Formula & Symmetry & System & Theory & Remark & ²⁴Mg → ²⁶Mg isotope shift of the harmonic frequency (defect Mg atom substituted) [cm^-1] \\
\hline
4H-SiC & P63mc & Mg on Si's site next to P on C's site, 4H polytype, charge -1, C3v symmetry, local vibrational mode: the 4th highest of 5, mostly of atoms other than the defect's Mg, 2-fold degenerate, in a phonon gap & DFT (r2SCAN) & its lab check passed, but had no case like this & -1.4 \\